Simulation summary

Calculations on ThAg2 in P6/mmm with r2SCAN yield an electronic density of states at the Fermi level N(EF) of 0.46 per eV per atom.